| Formula | Symmetry | Method | ΔE$_f$ [eV/atom] |
|---|---|---|---|
| antiperovskite MgNi$_3$C | - | HSEsol | -0.16 |
| chalcopyrite CuGaS$_2$ | - | revTPSS | -0.49 |
| rhombohedral NaInSe$_2$ | R$\bar{3}$m | optB86b-vdW | -0.83 |
| hexagonal La$_5$Ge$_3$ | P6$_3$/mcm | RPBE | -0.70 |